{"compound": "fluorite CoSi2 Σ9 (221)[1-10] symmetric tilt grain boundary with Mn replacing Co", "system": "2.36 solute atoms/nm²", "method": "PBEsol + Landauer transport", "remark": "the same calculation in r2SCAN missed its lab check on pure metals' clean boundaries; a lower, rearranged form isn't counted; what a magnetic solute adds depends strongly on the functional; the functionals differ on the solute's moment; may not be converged", "specific resistance of one spin channel alone (spin up) [fΩ m²]": 3.53, "specific resistance of one spin channel alone (spin down) [fΩ m²]": 2.95}
{"compound": "Ru in the Σ17 (410)[001] symmetrical tilt grain boundary of fcc Cu", "system": "on Cu sites, solute coverage 3.79 atoms/nm²", "method": "PBEsol + Landauer transport", "remark": "the same calculation in r2SCAN missed its lab check on pure metals' clean boundaries; what a magnetic solute adds depends strongly on the functional; the functionals differ on the solute's moment; may not be converged; its magnetic state is unsure", "specific resistance of one spin channel alone (spin up) [fΩ m²]": 1.07, "specific resistance of one spin channel alone (spin down) [fΩ m²]": 1.07}
{"compound": "MnP-type NiSi (101) twin boundary with Mo in place of Ni", "system": "1.98 solute atoms/nm²", "method": "PBEsol + Landauer transport", "remark": "the same calculation in r2SCAN missed its lab check on pure metals' clean boundaries; a lower structure may exist; the solute changed the boundary's structure; what a magnetic solute adds depends strongly on the functional; the functionals differ on the solute's moment; may not be converged; its magnetic state is unsure", "specific resistance of one spin channel alone (spin up) [fΩ m²]": 4.22, "specific resistance of one spin channel alone (spin down) [fΩ m²]": 4.22}
{"compound": "Mn-decorated Σ13(431)/[-111] STGB in bcc-Mo", "system": "on Mo sites, solute coverage 3.95 atoms/nm²", "method": "PBEsol + Landauer transport", "remark": "the same calculation in r2SCAN missed its lab check on pure metals' clean boundaries; what a magnetic solute adds depends strongly on the functional; the functionals differ on the solute's moment; may not be converged", "specific resistance of one spin channel alone (spin up) [fΩ m²]": 1.70, "specific resistance of one spin channel alone (spin down) [fΩ m²]": 1.61}